Computed values

With WC, we obtain for MnP(100) (Pnma) (5.1 Å film) a density of states within about 0.2 eV of the Fermi level of 0.738 states/eV per atom, a spin polarisation near the Fermi level of -13.58 % and a largest spin moment on one atom of 2.180 μB.
With PBE+D3(BJ), we obtain for half-Heusler MgCuBi(110) (9.0 Å film) a density of states within about 0.2 eV of the Fermi level of 0.204 states/eV per atom.
With rev-vdW-DF2+U, we obtain for GdPt3 (Pm-3m) a density of states within about 0.2 eV of the Fermi level of 0.662 states/eV per atom, a mean Fermi velocity of 4.171 10⁵ m/s, a spin polarisation near the Fermi level of -2.24 % and a largest spin moment on one atom of 6.878 μB.
With RPBE, we obtain for ordered W0.5Mo0.5Si2(100) (C2/m) (7.8 Å film) a density of states within about 0.2 eV of the Fermi level of 0.510 states/eV per atom.